{"compound": "Ru4SiGe", "space_group": "P-6m2, #187", "method": "r²SCAN+rVV10", "density of states within about 0.2 eV of the Fermi energy [states/eV per atom]": 0.889, "degree of spin polarisation around EF [%]": -48.21, "maximum local spin moment [Bohr magnetons]": 1.134}